Simulation summary

crystal & symmetry & system & theory & remark & result \\
\hline
orthorhombic ordered Hg$_{0.25}$Zn$_{0.75}$Se$_{0.25}$Te$_{0.75}$ & No. 38 & - & vdW-DF & - & calculated widest gap near the Fermi level 0.218 eV; calculated gap between filled and empty levels 0.218 eV \\
SrSn2Te3 & C2/m & (010) surface, 13.7 Å film & HSE06 hybrid DFT & doubtful: it includes the strain energy of another functional's geometry & surface energy 0.38 J/m² \\
triclinic Ir$_2$RhS$_8$ & No. 2 & - & DFT-LDA & doubtful: it includes the strain energy of another functional's geometry & energy of mixing from Ir3S8 and Rh3S8 in the R-3 structure 0.322 meV/atom \\
hexagonal C$_2$Cr$_3$Ga & No. 194 & Mo replacing Cr (6-fold site), 1 in 24 & r2SCAN meta-GGA & doubtful & substitution energy -0.24 eV \\
(1 0 0)-oriented tetragonal AgCu$_5$Ni surface & No. 107 & 3.9 Å film & HSE06 hybrid DFT & doubtful & work function 4.18 eV \\
monoclinic MnPd$_{10}$ & No. 12 & - & SevenNet-l3i5 (machine-learned potential) & - & formation energy -0.10 eV per atom \\
Ta2VO6 & P42/mnm & In substituting for V, 1 in 4 & DFT (PBEsol) & not the ground state; doubtful: the moment doesn't fit the electron count, so bands are partly filled on this k-mesh & net spin moment of the cell 8.644 μB; largest spin moment on one atom 1.915 μB \\
rhombohedral AlCoPtTi & No. 160 & Nb replacing Ti, 1 in 8 & r2SCAN meta-GGA & doubtful & substitution energy 1.29 eV \\
Ca6AuZn5 & Cmmm & (100) surface, 7.7 Å film & r2SCAN meta-GGA & - & mean distance to the nearest neighbour 3.057 Å; distance between the film's outermost nuclei 5.191 Å; shortest distance between two atoms 2.939 Å \\
Ca3Pd2Sn3 & C2/m & (010) surface, 11.5 Å film & AM05 & doubtful: it includes the strain energy of another functional's geometry & surface energy 1.20 J/m² \\
(1 0 0)-oriented tetragonal BiYZr surface & No. 139 & 6.4 Å film & HSE06 hybrid DFT & doubtful & density of states within about 0.2 eV of the Fermi level 0.972 states/eV per atom \\
ReTe2 & Pa-3 & (001) surface, 9.8 Å film & r2SCAN meta-GGA & - & work function 4.72 eV \\